First-principles data

The point defect Fe_Si in 3C-carborundum (total magnetization (μB): 2 for q = +2, 1 for q = +1) was studied in HSE (remark: the spin is unsure; such barriers missed their lab check, and real ones can be far lower), where its classical barrier for hole capture at charge state +1 (configuration-coordinate diagram) equals 0.00 eV and its Eb (Marcus), hole capture, q = +1 equals 0.00 eV. Within HSE, the Ca_Al–Mg_Al complex in 2H-aluminium nitride (charge -1, spin 1/2, about Cs symmetry, nucleus: N with 2 Al at 1.86 Å, 1 Mg at 2.08 Å and 1 Ca at 2.19 Å, with the most spin) is found to have a smallest-magnitude principal value of the ¹⁴N hyperfine tensor of -14.9 MHz, an intermediate-magnitude principal value of the ¹⁴N hyperfine tensor of -15.3 MHz, a ¹⁴N hyperfine A-tensor eigenvalue with the largest absolute value of 94.1 MHz and a core-polarization correction to the ¹⁴N Fermi-contact hyperfine coupling of -36.1 MHz. [Cu(C5H10NO2S)(H2O)3]⁺(aq) (octahedral, doublet, ligand bound by 1 amine N, 1 carboxyl O and 1 thioether S; ligand, in any protonation state: L-methioninate) was studied in ωB97M-V/SMD//B3LYP-D4 with 12 explicit outer waters, where its sum of IAO charges on the outer-shell water molecules equals 0.21 e. Within r2SCAN+rVV10, the band of the bend of OH bonded to two Al (2 modes per cell) at the reacting site after the step O-H* + O-SiMe2(NMe2)* → (O)2SiMe2* + HNMe2 (earlier: SiMe2(NMe2)2 binds at O-H and loses NMe2 as HNMe2) on hydroxylated alpha-Al2O3 (0001) carrying 15.3 × 10¹⁴ bridging OH/cm² (1.4 nm² surface cell) (remark: the product may have lower forms; less sure, as it couples to atoms that were held) is found to have a weight of the assigned motion in the band of 63 %.